AuYSTe (R-3m) by DFT (LDA) -> orientationally averaged effective hole mass (harmonic average) 0.521 m_0
SnGe$_2$Se$_6$ (C2/c) by GLLB-SC -> orientationally averaged effective hole mass (harmonic average) 0.578 m_0
ZnMgSe$_2$ (I-42d) by DFT-PBEsol -> orientationally averaged effective hole mass (harmonic average) 0.350 m_0, Voigt–Reuss–Hill shear modulus 20.04 GPa, E$_{Hill}$ 53.72 GPa, ΔE relative to P-4m2 -5.24 meV per atom, Hill-averaged Poisson ratio 0.341
MgAs2 (I4122) by optB86b-vdW -> orientationally averaged effective hole mass (harmonic average) 0.267 m_0
Ga$_2$BiLaO$_6$ (Imm2) by DFT-PBEsol (remark: doubtful: two programs disagree under PBEsol) -> orientationally averaged effective hole mass (harmonic average) 2.543 m_0
Mg3CdO4 (P3m1) by rMS-RPBEl -> orientationally averaged effective hole mass (harmonic average) 1.214 m_0
HgPb$_3$STe$_3$ (R3m) by mTASK -> orientationally averaged effective hole mass (harmonic average) 0.571 m_0
Zn$_2$SrCl$_6$ (C2/m) by DFT-PBEsol (remark: doubtful) -> orientationally averaged effective hole mass (harmonic average) 1.950 m_0
Li$_2$RbOCl (P4/mmm) by DFT-r2SCAN -> orientationally averaged effective hole mass (harmonic average) 1.776 m_0, median energy of optical transitions 9.295 eV
WHgZnO$_4$ (Cc) by DFT-PBEsol -> orientationally averaged effective hole mass (harmonic average) 0.666 m_0, Voigt–Reuss–Hill shear modulus 31.16 GPa, E$_{Hill}$ 80.62 GPa, maximum zone-centre vibrational frequency of the computational cell 899.3 cm-1, mixing energy relative to Zn$_2$WO$_4$ and Hg$_2$WO$_4$ in the C2/c structure -95.31 meV per atom, Hill-averaged Poisson ratio 0.294
CdCaBr$_2$ (R-3m) by DFT-PBEsol -> orientationally averaged effective hole mass (harmonic average) 0.699 m_0, second-order elastic constant C$_{11}$ 20.33 GPa, second-order elastic constant C$_{12}$ 4.42 GPa, second-order elastic constant C$_{13}$ 0.77 GPa, second-order elastic constant C$_{33}$ 7.76 GPa
CaLiP (P-62m) by optB88-vdW -> orientationally averaged effective hole mass (harmonic average) 0.337 m_0
Ba$_3$Na$_3$AsSb$_2$ (P-62m) by DFT-PBEsol -> orientationally averaged effective hole mass (harmonic average) 0.236 m_0, Voigt–Reuss–Hill shear modulus 19.79 GPa, E$_{Hill}$ 48.64 GPa, second-order elastic constant C$_{11}$ 50.49 GPa, second-order elastic constant C$_{12}$ 16.62 GPa
Au2CaGeSe2Te2 (C2) by DFT (LDA) -> orientationally averaged effective hole mass (harmonic average) 0.762 m_0
MgCdZn2Te2Se2 (C2) by r²SCAN+D3(BJ) -> orientationally averaged effective hole mass (harmonic average) 0.337 m_0
Li$_2$CsSb (Amm2) by DFT (LDA) (remark: doubtful) -> orientationally averaged effective hole mass (harmonic average) 0.367 m_0
GaInCdTe$_4$ (I-4) by TASK -> orientationally averaged effective hole mass (harmonic average) 0.275 m_0
LuSeCl (F-43m) by vdW-DF-C09 -> orientationally averaged effective hole mass (harmonic average) 0.580 m_0, Voigt–Reuss–Hill shear modulus 19.39 GPa, E$_{Hill}$ 53.44 GPa, second-order elastic constant C$_{11}$ 164.6 GPa, second-order elastic constant C$_{12}$ 27.46 GPa
AgYBaS$_3$ (Cmcm) by DFT-r2SCAN -> orientationally averaged effective hole mass (harmonic average) 0.616 m_0, Voigt–Reuss–Hill shear modulus 28.78 GPa, E$_{Hill}$ 73.53 GPa, Hill-averaged Poisson ratio 0.277, speed of sound (longitudinal, polycrystalline) 4.376 km/s
AlAuZr (F-43m) by OFR2 -> orientationally averaged effective hole mass (harmonic average) 0.299 m_0
Na$_2$HOCl (P2$_1$/m) by mTASK (remark: doubtful) -> orientationally averaged effective hole mass (harmonic average) 3.429 m_0
BiGaTeSe (Cm) by HISS (remark: doubtful) -> orientationally averaged effective hole mass (harmonic average) 0.103 m_0
In3AlO6 (R-3) by DFT (LDA) (remark: doubtful) -> orientationally averaged effective hole mass (harmonic average) 3.987 m_0
ScLiBr$_4$ (P2/m) by rVV10 (remark: doubtful) -> orientationally averaged effective hole mass (harmonic average) 0.978 m_0